With RPBE on rescaled r²SCAN geometries, we obtain for (101̄0) cleavage through a layer of substitutional Al on Ta sites in tantalum nitride (No. 187) (WC-type structure, 2.95 Al per nm² or 1 per 4 primitive surface cells, neutral cell, cleaved between planes 1.70 Å apart, N-terminated on one side and Ta-terminated on the other) (remark: not checked against measurements; may be of another magnetic state) a change in rigid work of separation per Al atom relative to the pure crystal of -2.57 eV, an ideal cleavage strength (rigid separation, estimated at the opening where the r2SCAN stress peaks) of 43.2 GPa and an estimated change in peak cohesive stress (σ_max − σ_max,pure)/σ_max,pure at the r2SCAN peak-traction opening of -21.9 %.
With r²SCAN on rescaled PBEsol geometries, we obtain for (100) cleavage through a layer of substitutional Al on Fe sites in iron (No. 229) (3.22 Al atoms/nm² (1 per 4 primitive surface cells), charge-neutral supercell, cleaved between atomic layers 1.39 Å apart) (remark: not checked against measurements) a change in rigid work of separation per Al atom relative to the pure crystal of -0.34 eV, a peak tensile stress in unrelaxed cleavage, approximated by the stress at PBEsol's peak-stress opening of 29.6 GPa and a relative change in cohesive strength vs. the pure crystal (estimated at the separation where the PBEsol traction peaks) of -8.3 %.
Calculations on (111) cleavage through a layer of substitutional Al on Si sites in cobalt disilicide (No. 225) (fluorite prototype, 2.05 Al/nm² or 1 per 4 primitive cells in the plane, uncharged cell, cleavage between planes with d = 1.53 Å, Si outermost on both fracture surfaces) with PBEsol on rescaled r²SCAN geometries (remark: not checked against measurements) yield a change in rigid work of separation per Al atom relative to the pure crystal of 0.07 eV, an ideal cleavage strength (rigid separation, estimated at the opening where the r2SCAN stress peaks) of 28.3 GPa and an estimated change in peak cohesive stress (σ_max − σ_max,pure)/σ_max,pure at the r2SCAN peak-traction opening of -2.9 %.